Computed values

When GaAl2N3 (Pnnm) is calculated with r²SCAN, the formation energy from the elements is -1.27 eV per atom.

When Ge3P7Se3 (P21) is calculated with r2SCAN+rVV10, the formation energy from the elements is -0.08 eV per atom.

When (NH4)6Zn6RhF21 (R-3) is calculated with r2SCAN+rVV10, the ρ_calc is 3.54 g/cc, the decomposition energy (negative if stable) is 24 meV atom⁻¹ and the cohesive energy is 3.60 eV per atom.

We ran HSE06 on Ga2OF4 (P21/c) and found that its calculated E_gap is 5.04 eV.

We ran HISS on cubic BAs (F-43m) and found that its HISS-predicted energy gap is 2.15 eV and its calculated difference between the lowest direct and fundamental band gaps (E_dir − E_g) in HISS is 2.40 eV. Experiment gives it a band gap of 1.82 eV (zincblende).

We ran r2SCAN+U on CrIr2O6 (P42/mnm) and found that its volume is 10.3 Å3/atom.

We ran HSE06 on TiO2 (C2/m) (temperature: 300) and found that its c-axis κ_l at room temperature obtained by solving the BTE at the HSE06 level is 6.86 W/m-K. Experiment gives TiO2 (rutile, P42/mnm) a thermal conductivity of 12.6 W/(m K) (single crystal, along c, 313 K).

When WSe2 (P63/mmc) (temperature: 600, bands: hse06, carriers: holes, doping: 19) is calculated with strained cells' stresses (r2SCAN+rVV10), the longitudinal elastic stiffness given to AMSET is 103 GPa.

When NaMoO2 (R-3m) is calculated with r2SCAN+U, the bulk modulus B is 108 GPa.

We ran HSE06 on K2CuCdSiAs3 (Pm) and found that its calculated E_gap is 0.81 eV.

When BeSnAs2 (I-42d) (temperature: 300) is calculated with Boltzmann equation in PET-MAD, on a structure that the potential relaxed and DFT didn't, the off-diagonal fraction κ_OD/κ_L at room temperature (phonon Boltzmann transport, MLFF) is 0.42 %, the proportion of heat-carrying phonon scattering due to 4-phonon interactions at room temperature (Peierls-Boltzmann equation, machine-learning force field) is 6.8 %, the mean free path above which phonons carry half of the heat at room temperature (Boltzmann transport, machine-learned potential) is 263.8 nm, the lattice thermal conductivity along the a axis at room temperature from the Boltzmann transport equation with a machine learning interatomic potential is 26.07 W/m-K, the b-axis lattice thermal conductivity at room temperature (machine-learned interatomic potential, phonon BTE) is 26.07 W/m-K and the c-axis lattice thermal conductivity at room temperature from the Boltzmann transport equation with a machine-learned potential is 24.01 W/m-K.

When ZnGa2SnN4 (I-42m) (temperature: 300, mass of: Sn, mass: 72.6) is calculated with Boltzmann equation in PET-MAD, on a structure that the potential relaxed and DFT didn't, with Sn's mass set to 72.6, the mean phonon thermal conductivity at room temperature from ML-potential Boltzmann transport with mass substitution on one element is 80.72 W/m-K, the phonon thermal conductivity κ_ph in the best heat-conducting direction at room temperature with the mass of one atomic species altered (Boltzmann transport, machine learning interatomic potential) is 80.98 W/m-K, the phonon thermal conductivity κ_ph in the lowest-κ direction at room temperature, from the Boltzmann equation with an ML potential and a modified mass for one element is 80.19 W/m-K, the ratio of κ_ph along the most conductive direction to that along the least conductive at room temperature with one element assigned a different mass (Boltzmann transport, ML force field) is 1.01, the average κ_L at room temperature without isotope scattering (MLIP, BTE, one element's mass altered) is 90.61 W/m-K and the mean relative phonon linewidth at room temperature (BTE, machine-learning potential, one element's mass changed) is 0.35 %.

When Mo2AsTe4 (P-3m1) (temperature: 300) is calculated with r2SCAN+rVV10, the lattice thermal conductivity along [001] at room temperature obtained by solving the BTE with r2SCAN force constants is 1.00 W/m-K.

When YZr3Pt4Sn3Sb (P-43m) is calculated with HSE06, the calculated E_gap is 1.31 eV.

When KAgSe2 (Imma) is calculated with r2SCAN+rVV10, the volume is 25.4 Å3/atom.

We ran Boltzmann equation in r2SCAN on Al2H3F3 (P1) (temperature: 300) and found that its directionally averaged lattice contribution to the thermal conductivity at room temperature (DFT, r2SCAN) is 18.6 W/m-K, its minimum principal component of κ_ph(300 K) from the BTE at the r²SCAN level is 15.67 W/m-K, its ratio of largest to smallest principal lattice thermal conductivity at room temperature from the phonon Boltzmann equation at the r²SCAN level is 1.45, its mean fractional phonon linewidth at room temperature from r²SCAN Boltzmann transport calculations is 1.01 % and its relative coherence contribution to the lattice thermal conductivity at room temperature (BTE, r2SCAN) is 1.21 %.